r2SCAN meta-GGA gives monoclinic Pb3ZrTiSnO9 [Cm] (-0.5% isotropic strain within the (010) plane) (remark: doubtful) an electron effective mass of 1.83 m_0. r²SCAN+D3(BJ) predicts that rhombohedral GaS [R-3m] (+2.4% strain applied along the [11-20] axis) (remark: doubtful) has an electron effective mass of 0.49 m_0. DFT-LDA gives triclinic C24H15F6O8NS8 [P-1] an electron effective mass of 3.13 m_0. r²SCAN+D3(BJ) gives rhombohedral P8S9 [R-3m] an electron effective mass of 0.91 m_0. r²SCAN+rVV10 predicts that rhombohedral BiFeO3 [R3c] (+5.4% shear strain between [1-100] and [11-20]) has an electron effective mass of 4.22 m_0. In the lab, unstrained Nb2O5 (phase not stated) shows an electron mass of 3 m_e (density-of-states). DFT-LDA gives R-Nb2O5 [C2/m] (-1.2% strain applied along the [001] axis) an electron effective mass of 0.47 m_0. HSE06+D3 gives monoclinic YAlCl6 [C2] (remark: doubtful) an electron effective mass of 1.22 m_0. BEEF-vdW gives SrBi2PbO6 [R3] (remark: doubtful) an electron effective mass of 3.73 m_0. AM05 gives rhombohedral RbOsF6 [R-3m] an electron effective mass of 4.88 m_0. r²SCAN+rVV10 predicts that tetragonal CS2 [P42/mnm] (remark: doubtful) has an electron effective mass of 1.14 m_0. r2SCAN meta-GGA predicts that tetragonal MgHg2ZnTe4 [I-4] has an electron effective mass of 0.09 m_0. DFT (PBEsol) gives trigonal MgZn5Te6 [P3m1] an electron effective mass of 0.09 m_0. r2SCAN meta-GGA gives monoclinic Tl4C2Te5Se [C2] an electron effective mass of 0.67 m_0. DFT-LDA gives cubic Ti4IrRh3As4 [P-43m] an electron effective mass of 0.57 m_0. HSE06 hybrid DFT gives orthorhombic RbLi2BrCl2 [Immm] an electron effective mass of 0.40 m_0. DFT-LDA predicts that a two-dimensional crystal of ScSbSe3 (biaxial strain ε_∥ = -0.8%) has an electron effective mass of 0.18 m_0. HSE12s predicts that stannite-type Cu2CdSiTe4 (remark: doubtful) has an electron effective mass of 0.13 m_0. DFT (PBEsol) predicts that tetragonal Ba2SeH2 [I4/mmm] has an electron effective mass of 0.45 m_0. SCAN+rVV10 predicts that trigonal Ga3AlPAs3 [P3m1] (under biaxial strain of +2% in the (10-10) plane, other dimensions fixed) has an electron effective mass of 0.06 m_0. HSE06 hybrid DFT gives CdSiP2 chalcopyrite (-1.5% isotropic strain within the (001) plane) an electron effective mass of 0.32 m_0. rSCAN gives hexagonal Cs3Cl2Br [P-6m2] an electron effective mass of 0.41 m_0. HSE06 hybrid DFT gives orthorhombic Li2ZnGeS4 [Pmn21] an electron effective mass of 0.31 m_0. rVV10 gives thiourea (CH4N2S) [Pnma] an electron effective mass of 1.52 m_0. rev-vdW-DF2 gives trigonal Sr2SeI2 [P-3m1] an electron effective mass of 0.55 m_0.